Calculated properties

- β-gallium sesquioxide in C2/m, nitrogen-for-oxygen substitution, charge +2, spin 1/2, on the O site with 3 Ga at a mean 1.91 Å, about C1 symmetry, nucleus: Ga with 5 O at 1.92 to 2.09 Å and 1 N at 2.10 Å, 2.1 Å from the atom with the most spin: r2SCAN on HSE06 geometries (remark: the isotropic part lacks core polarization; in a test radical the isotropic part was over 25% off the all-electron value) isotropic ⁶⁹Ga hyperfine coupling a -63.0 MHz, axial ⁶⁹Ga hyperfine coupling b (A∥ = a + 2b) 1.59 MHz
- wurtzite gallium mononitride in P63mc, antisite gallium on the nitrogen sublattice, charge -1, spin 1/2, about Cs symmetry, nucleus: Ga with 4 Ga at 2.20 to 2.26 Å, part of the defect and with the most spin: r2SCAN on HSE06 geometries (remark: the isotropic part lacks core polarization; in a test radical the isotropic part was over 25% off the all-electron value) isotropic ⁶⁹Ga hyperfine coupling a -63.1 MHz, axial ⁶⁹Ga hyperfine coupling b (A∥ = a + 2b) 138 MHz
- indium gallium zinc oxide (InGaZnO4) in P2/m, lithium-for-zinc substitution, Ga and Zn ordered in rows, charge +1, spin 1, about C1 symmetry, nucleus: Ga with 4 O at 1.84 to 1.87 Å, 2.66 Å from the atom with the most spin: DD-PBE0 on HSE06 geometries (remark: the isotropic part lacks core polarization) isotropic ⁶⁹Ga hyperfine coupling a -17.6 MHz, axial ⁶⁹Ga hyperfine coupling b (A∥ = a + 2b) -0.27 MHz
- ZB gallium monoarsenide, arsenic self-interstitial, charge 0, spin 1/2, about Cs symmetry, nucleus: Ga with 5 As at 2.44 to 2.72 Å, 2.72 Å from the atom with the most spin, mean of 2 alike: PBEsol on HSE06 geometries (remark: the isotropic part lacks core polarization) isotropic ⁶⁹Ga hyperfine coupling a -36.7 MHz, axial ⁶⁹Ga hyperfine coupling b (A∥ = a + 2b) -1.94 MHz
- zinc-blende gallium monophosphide, phosphorus monovacancy, charge -2, spin 1/2, about C2 symmetry, nucleus: Ga with 4 P at 2.37 to 2.39 Å, 4.26 Å from the atom with the most spin, mean of 2 alike: DD-PBE0 on HSE06 geometries (remark: this charge is never the stable one; the isotropic part lacks core polarization) isotropic ⁶⁹Ga hyperfine coupling a 181 MHz, axial ⁶⁹Ga hyperfine coupling b (A∥ = a + 2b) 5.46 MHz